DFT results

Q: What does HSE give for a lanthanum dopant on a hafnium site complexed with a hydrogen interstitial in m-HfO$_{2}$ (total spin moment of 1 μB in the +1 charge state and 0 μB in the 0 charge state, with a metastable structure in the 0 charge state) (remark: such energies were too low in their lab check)?
A: The vertical emission energy for radiative capture of an electron by the defect in charge state +1 is 3.60 eV.

Task: estimate the r²SCAN+rVV10 result for Ag_2 cluster on the clean distorted cubic TaN(100) surface (lowest-energy isomer identified, without surface reaction) (remark: this method missed its lab check; the slab's magnetism may be an artefact; a cluster changed between flat and heaped in this method; a soft, vacancy-free slab, unlike the real crystal).
Answer: island binding energy per atom with respect to well-separated adatoms (> 0 if bound) 0.18 eV, binding energy of one atom to the rest of the adsorbed cluster, relative to an isolated adatom (positive if bound) 0.35 eV, energy per atom relative to the bulk metal 0.98 eV and cohesive energy per atom of the adsorbed cluster, including its bonding to the surface, vs. free atoms (positive = bound) 2.19 eV

Q: What does RPBE give for Ge segregated to the coincidence interface between Cu(111) and Ru(0001) (0.72 nm² of interface per solute atom, supercell with 13:12 surface cells, rotation angle 16.1°, in-plane strains in Ru of -2.7% and -2.7%) (remark: the same calculation in r2SCAN missed its lab check; an idealized interface, with no sites tried inside the Ru; the conductor would break within itself first)?
A: The Rice-Wang change in cleavage work per impurity atom (negative when embrittling), impurity left on the Ru side of the cleaved interface is -0.55 eV.

Q: What does RPBE give for a fluorine interstitial in Mo$_{3}$Si (#223) (remark: not checked against measurements)?
A: The relative formation energy of F (most stable site = 0) under extreme Mo-rich conditions, at which a native defect forms at no energy cost is 1.51 eV, the relative formation energy of F (most stable site = 0) under extreme Si-rich conditions, at which a native defect forms at no energy cost is 1.73 eV and the defect formation energy relative to the lowest-energy F site, with chemical potentials halfway between their extremes is 1.29 eV.